Calculated properties

According to r2SCAN meta-GGA, Ca4AgZn3 in #166 has an unscreened plasma frequency of 5.03 eV, a Fermi-surface rms average of vF of 6.46 ×10⁵ m/s and a ρλ of 14.1 ×10⁻¹⁶ Ω m².
At the r2SCAN meta-GGA level, Sr2Ag3Zn in Fmmm shows a ρλ along the worst axis of 20.6 ×10⁻¹⁶ Ω m².
According to r2SCAN meta-GGA, Sr2Pd7ZnP3 in I-4m2 has an unscreened plasma frequency of 3.20 eV, a Fermi-surface rms average of vF of 4.21 ×10⁵ m/s, a ρλ of 21.8 ×10⁻¹⁶ Ω m², a minimum plasma frequency of 1.01 eV, a maximum plasma frequency of 3.86 eV and a best-axis ρλ of 15.1 ×10⁻¹⁶ Ω m².
According to r2SCAN+rVV10, BaCu2Sb3 in I4/mmm has a ΔHf of -0.39 eV atom⁻¹.